Simulation summary

Ga<sub>2</sub>PtY<sub>2</sub> [C2/m] | DFT (LDA) (remark: doubtful: it includes the strain energy of another functional's geometry) | formation energy -0.95 eV/atom
Cu<sub>8</sub>P [I4/mmm] | vdW-DF2 (remark: doubtful: it includes the strain energy of another functional's geometry) | formation energy 0.17 eV/atom
CuNi<sub>2</sub>Zr [I4/mmm] | DFT-PBEsol | formation energy -0.34 eV/atom
FeMn<sub>3</sub>B<sub>4</sub> [Pm] | DFT-PBEsol | formation energy -0.54 eV/atom
Al<sub>2</sub>Ga<sub>2</sub>BP<sub>5</sub> [Cm] | DFT (LDA) | formation energy -0.37 eV/atom
BiSb3Se2Te4 [Pm] | rev-vdW-DF2 | formation energy -0.22 eV/atom
CaB<sub>2</sub>SnO<sub>6</sub> [R-3] | DFT (LDA) | formation energy -2.66 eV/atom
AlGa<sub>5</sub>N<sub>5</sub>P [Cm] | MACE-MPA-0 (machine-learned potential) | formation energy -0.51 eV/atom
Ru<sub>4</sub>VHf<sub>5</sub> [P4/mmm] | MACE-MPA-0 (machine-learned potential) (remark: not the ground state) | formation energy -0.62 eV/atom
Os<sub>2</sub>Mn<sub>8</sub>SiGe [C2/m] | hybrid DFT (HSE06) (remark: doubtful: it includes the strain energy of another functional's geometry) | formation energy 0.25 eV/atom
HgGeSe [P3m1] | OFR2 (remark: doubtful: it includes the strain energy of another functional's geometry) | formation energy -0.08 eV/atom
Y5MoWS12 [C2] | DFT-PBEsol | formation energy -1.58 eV/atom
SnMgGe<sub>2</sub>O<sub>6</sub> [R3], 2D slab, 1 ML | vdW-DF2 | formation energy -1.86 eV/atom
ZrBe<sub>2</sub> [P6/mmm] | PET-OMAD-S (machine-learned potential) | formation energy -0.16 eV/atom
LaPdP [P63/mmc] | DFT (r2SCAN) | formation energy -1.45 eV/atom
Ta<sub>2</sub>Hf<sub>2</sub>Se<sub>2</sub>TeS<sub>5</sub> [Cm] | r2SCAN+rVV10 | formation energy -1.32 eV/atom
Cr<sub>2</sub>WTa [Fm-3m] | DFT-PBEsol | formation energy -0.03 eV/atom
HfPo [P6<sub>3</sub>/mmc] | hybrid DFT (HSE06) (remark: doubtful: it includes the strain energy of another functional's geometry) | formation energy -0.25 eV/atom
Al<sub>6</sub>Cu<sub>4</sub>CaSr [P6/mmm] | hybrid DFT (HSE06) (remark: doubtful: it includes the strain energy of another functional's geometry) | formation energy -0.32 eV/atom
Zr<sub>3</sub>Nb<sub>3</sub>GeSi<sub>2</sub> [P-62m] | optB88-vdW (remark: doubtful: it includes the strain energy of another functional's geometry) | formation energy -0.44 eV/atom
AgZnPO<sub>4</sub> (silver zinc phosphate) [I-4] | WC | formation energy -1.57 eV/atom
Au<sub>3</sub>K<sub>3</sub>As<sub>2</sub> [R-3m] | PET-OMat-S (machine-learned potential) | formation energy -0.50 eV/atom
Al<sub>6</sub>Pt<sub>2</sub>WNb<sub>3</sub> [R3m] | vdW-DF3-opt2 | formation energy -0.57 eV/atom
Mo<sub>2</sub>ZrN<sub>3</sub> [P6<sub>3</sub>/mcm] | DFT (LDA) (remark: doubtful: it includes the strain energy of another functional's geometry) | formation energy -1.14 eV/atom
Ga<sub>4</sub>Al<sub>2</sub>N<sub>2</sub>P<sub>3</sub>As [P1] | DFT-PBEsol | formation energy -0.38 eV/atom
Ge<sub>3</sub>Si [P2<sub>1</sub>/m] | SG4 (remark: doubtful: it includes the strain energy of another functional's geometry) | formation energy 0.02 eV/atom
Fe<sub>8</sub>Mn<sub>3</sub>Si<sub>5</sub> [Pm-3m] | MS-PBEl (remark: doubtful: it includes the strain energy of another functional's geometry) | formation energy -0.38 eV/atom
Zr2RuZn [P4/mmm] | hybrid DFT (HSE06) (remark: doubtful: it includes the strain energy of another functional's geometry) | formation energy -0.55 eV/atom
AgPdSrBa [F-43m] | DFT (LDA) (remark: doubtful: it includes the strain energy of another functional's geometry) | formation energy -0.31 eV/atom
Sr4Ag [Fdd2] | PET-OMAD-S (machine-learned potential) | formation energy -0.06 eV/atom
β-uranium disilicide | hybrid DFT (HSE06) (remark: doubtful: it includes the strain energy of another functional's geometry) | formation energy -0.49 eV/atom [measured: USi2 (phase not stated): formation enthalpy -129.8 kJ/mol (298 K)]
W<sub>2</sub>NbS<sub>3</sub>Te<sub>3</sub> [Cm] | vdW-DF (remark: doubtful: it includes the strain energy of another functional's geometry) | formation energy -0.56 eV/atom